monoclinic BeNa2GeO4 [#14]
functional: DFT (r2SCAN)
shear modulus: 48.2 GPa
Young's modulus: 121 GPa
Poisson ratio: 0.26
density: 3.50 g/cm³
hydrostatic bulk modulus: 81.3 GPa
universal anisotropy index: 0.31

tetragonal RhZrSc2 [#123]
functional: DFT (r2SCAN)
shear modulus: 34.5 GPa
Young's modulus: 92.4 GPa
Poisson ratio: 0.34
density: 5.84 g/cm³
hydrostatic bulk modulus: 95.6 GPa
universal anisotropy index: 0.68

tetragonal Pt4Pd3Ir [#139]
functional: DFT (r2SCAN)
shear modulus: 76.5 GPa
Young's modulus: 208 GPa
Poisson ratio: 0.36
density: 17.9 g/cm³
hydrostatic bulk modulus: 248 GPa
universal anisotropy index: 0.44

Mo3Cr3B4 [Amm2]
functional: DFT (r2SCAN)
shear modulus: 184 GPa
Young's modulus: 445 GPa
Poisson ratio: 0.21
density: 7.90 g/cm³
hydrostatic bulk modulus: 251 GPa
universal anisotropy index: 0.31

K-phase YSiO2N [#15]
functional: DFT (r2SCAN)
shear modulus: 68.8 GPa
Young's modulus: 175 GPa
Poisson ratio: 0.27
density: 4.17 g/cm³
hydrostatic bulk modulus: 116 GPa
universal anisotropy index: 0.81

CuAu5Ga4 [C2/m]
functional: DFT (r2SCAN)
shear modulus: 22.7 GPa
Young's modulus: 63.4 GPa
Poisson ratio: 0.40
density: 12.4 g/cm³
hydrostatic bulk modulus: 92.5 GPa
universal anisotropy index: 2.4

rhombohedral Rh4Sc3Ca [#166]
functional: DFT (r2SCAN)
shear modulus: 53.0 GPa
Young's modulus: 139 GPa
Poisson ratio: 0.31
density: 7.10 g/cm³
hydrostatic bulk modulus: 125 GPa
universal anisotropy index: 0.12

JDF-L1 (Na2TiSi4O11·2H2O)
functional: DFT (r2SCAN)
shear modulus: 27.8 GPa
Young's modulus: 70.7 GPa
Poisson ratio: 0.27
density: 2.41 g/cm³
hydrostatic bulk modulus: 48.0 GPa
universal anisotropy index: 1.0

orthorhombic CuSrBaGeSi2 [#69]
functional: DFT (r2SCAN)
shear modulus: 45.9 GPa
Young's modulus: 110 GPa
Poisson ratio: 0.20
density: 4.72 g/cm³
hydrostatic bulk modulus: 59.3 GPa
universal anisotropy index: 0.30

cubic AlCr6Ge [#200]
functional: DFT (r2SCAN)
shear modulus: 101 GPa
Young's modulus: 219 GPa
Poisson ratio: 0.08
density: 6.52 g/cm³
hydrostatic bulk modulus: 87.9 GPa
universal anisotropy index: 0.01

tetragonal PdBa4P2 [#122]
functional: r2SCAN+rVV10
shear modulus: 19.0 GPa
Young's modulus: 48.1 GPa
Poisson ratio: 0.26
density: 5.21 g/cm³
hydrostatic bulk modulus: 34.1 GPa
universal anisotropy index: 0.46

tetragonal Sc4La2Ge3O2 [#139]
functional: DFT (r2SCAN)
shear modulus: 61.2 GPa
Young's modulus: 150 GPa
Poisson ratio: 0.22
density: 5.29 g/cm³
hydrostatic bulk modulus: 88.3 GPa
universal anisotropy index: 0.42

trigonal AlSrSiH [#156]
functional: DFT (r2SCAN)
shear modulus: 44.4 GPa
Young's modulus: 105 GPa
Poisson ratio: 0.19
density: 3.12 g/cm³
hydrostatic bulk modulus: 51.8 GPa
universal anisotropy index: 0.86

rhombohedral Rh3La2Si [#166]
functional: DFT (r2SCAN)
shear modulus: 38.6 GPa
Young's modulus: 106 GPa
Poisson ratio: 0.37
density: 9.18 g/cm³
hydrostatic bulk modulus: 132 GPa
universal anisotropy index: 3.6

orthorhombic AlGa2Hf2 [#43]
functional: DFT (r2SCAN)
shear modulus: 78.9 GPa
Young's modulus: 197 GPa
Poisson ratio: 0.25
density: 9.95 g/cm³
hydrostatic bulk modulus: 130 GPa
universal anisotropy index: 0.10

monoclinic Ga4Mg5 [#12]
functional: DFT (r2SCAN)
shear modulus: 23.2 GPa
Young's modulus: 60.6 GPa
Poisson ratio: 0.31
density: 3.69 g/cm³
hydrostatic bulk modulus: 52.4 GPa
universal anisotropy index: 0.23

orthorhombic Al4FeSc [#51]
functional: DFT (r2SCAN)
shear modulus: 66.8 GPa
Young's modulus: 163 GPa
Poisson ratio: 0.22
density: 3.59 g/cm³
hydrostatic bulk modulus: 98.0 GPa
universal anisotropy index: 0.48

orthorhombic ZrMgBa2S5 [#36]
functional: r2SCAN+rVV10
shear modulus: 26.2 GPa
Young's modulus: 66.5 GPa
Poisson ratio: 0.27
density: 4.02 g/cm³
hydrostatic bulk modulus: 46.9 GPa
universal anisotropy index: 0.50

cubic AgPdY4 [#216]
functional: DFT (r2SCAN)
shear modulus: 25.6 GPa
Young's modulus: 67.3 GPa
Poisson ratio: 0.31
density: 6.05 g/cm³
hydrostatic bulk modulus: 60.4 GPa
universal anisotropy index: 0.01

cubic Li2NaSb [#225]
functional: DFT (r2SCAN)
shear modulus: 25.4 GPa
Young's modulus: 59.9 GPa
Poisson ratio: 0.18
density: 3.34 g/cm³
hydrostatic bulk modulus: 30.9 GPa
universal anisotropy index: 0.53

WRh5Ga4 [P4/mmm]
functional: DFT (r2SCAN)
shear modulus: 92.7 GPa
Young's modulus: 245 GPa
Poisson ratio: 0.32
density: 11.8 g/cm³
hydrostatic bulk modulus: 231 GPa
universal anisotropy index: 0.76

monoclinic InPdSr2O6 [#14]
functional: DFT (r2SCAN)
shear modulus: 57.5 GPa
Young's modulus: 153 GPa
Poisson ratio: 0.33
density: 6.24 g/cm³
hydrostatic bulk modulus: 147 GPa
universal anisotropy index: 0.12

tetragonal Al4Au3PdY2 [#115]
functional: DFT (r2SCAN)
shear modulus: 40.0 GPa
Young's modulus: 108 GPa
Poisson ratio: 0.34
density: 8.52 g/cm³
hydrostatic bulk modulus: 114 GPa
universal anisotropy index: 0.21

tetragonal Rh5NiLa8 [#82]
functional: DFT (r2SCAN)
shear modulus: 16.1 GPa
Young's modulus: 44.3 GPa
Poisson ratio: 0.38
density: 7.73 g/cm³
hydrostatic bulk modulus: 59.1 GPa
universal anisotropy index: 0.56

rhombohedral PbSb2Te4 [#166]
functional: r2SCAN+rVV10
shear modulus: 21.9 GPa
Young's modulus: 53.7 GPa
Poisson ratio: 0.23
density: 6.87 g/cm³
hydrostatic bulk modulus: 31.1 GPa
universal anisotropy index: 1.8

tetragonal In5ZnRh2 [#84]
functional: DFT (r2SCAN)
shear modulus: 44.0 GPa
Young's modulus: 114 GPa
Poisson ratio: 0.29
density: 8.18 g/cm³
hydrostatic bulk modulus: 91.8 GPa
universal anisotropy index: 0.46

monoclinic Al3Cu7Ca2 [#10]
functional: DFT (r2SCAN)
shear modulus: 47.4 GPa
Young's modulus: 122 GPa
Poisson ratio: 0.29
density: 5.34 g/cm³
hydrostatic bulk modulus: 94.8 GPa
universal anisotropy index: 0.15

tetragonal GaCo2Ta2Sb [#122]
functional: DFT (r2SCAN)
shear modulus: 103 GPa
Young's modulus: 262 GPa
Poisson ratio: 0.27
density: 11.4 g/cm³
hydrostatic bulk modulus: 188 GPa
universal anisotropy index: 0.03

tetragonal In8PtLa2 [#123]
functional: DFT (r2SCAN)
shear modulus: 34.1 GPa
Young's modulus: 87.0 GPa
Poisson ratio: 0.28
density: 8.24 g/cm³
hydrostatic bulk modulus: 64.7 GPa
universal anisotropy index: 0.03

hexagonal InMgSc [#194]
functional: DFT (r2SCAN)
shear modulus: 39.2 GPa
Young's modulus: 97.2 GPa
Poisson ratio: 0.24
density: 4.62 g/cm³
hydrostatic bulk modulus: 62.1 GPa
universal anisotropy index: 0.44

triclinic AlInCu2Se2S2 [#1]
functional: DFT (r2SCAN)
shear modulus: 29.2 GPa
Young's modulus: 77.1 GPa
Poisson ratio: 0.32
density: 4.78 g/cm³
hydrostatic bulk modulus: 72.7 GPa
universal anisotropy index: 0.84

hexagonal Sn2K [#194]
functional: DFT (r2SCAN)
shear modulus: 16.4 GPa
Young's modulus: 41.6 GPa
Poisson ratio: 0.27
density: 4.91 g/cm³
hydrostatic bulk modulus: 30.2 GPa
universal anisotropy index: 0.01